Calculated properties

At the r2SCAN level, a substitutional Zr impurity at the Ga site in ZB gallium(III) arsenide (q = +1) shows a q_Bader(As) averaged over 4 atoms 2.6 Å from the defect center of -0.91 e, a q_Bader(Ga) averaged over 12 atoms 4.1 Å from the defect center of 0.67 e and a Bader partial charge q on one arsenic atom lying 4.7 Å from the defect center of -0.66 e.